Computed values

With PBE+D3(BJ), we obtain for Ba2 Cd1 H8 Sn1 in P4mm ((001)-plane biaxial strain: -3%) (remark: doubtful) a density of states within about 0.4 eV of the Fermi energy of 0.074 states/eV per atom.
Calculations on Co1 Ni7 Si4 in P-3m1 (pressure: 5 GPa) with BLYP yield a density of states within about 0.4 eV of the Fermi energy of 0.550 states/eV per atom.
Calculations on ZrTa5C6 in P-3m1 with PBE yield a density of states within about 0.4 eV of the Fermi energy of 0.301 states/eV per atom.
With PBE, we obtain for Mn1 Ni1 in P4/mmm (remark: doubtful: the run may have ended in a false, metastable or unconverged electronic or spin state) a density of states within about 0.4 eV of the Fermi energy of 0.837 states/eV per atom and a largest atomic spin magnetic moment of 3.344 Bohr magnetons.
Calculations on C1 Si1 Sn1 Zr1 in P3m1 (constrained to the PbSiCSn lattice) with rev-vdW-DF2 yield a density of states within about 0.4 eV of the Fermi energy of 0.596 states/eV per atom.
Calculations on HfWN2 in P-6 with TPSS yield a density of states within about 0.4 eV of the Fermi energy of 0.158 states/eV per atom.
Calculations on ordered Zr0.25Ti0.75Si2 in Cm with RPBE yield a density of states within about 0.4 eV of the Fermi energy of 0.275 states/eV per atom.
With SCAN, we obtain for Co6 Ge6 Ti1 in P6/mmm a density of states within about 0.4 eV of the Fermi energy of 0.588 states/eV per atom.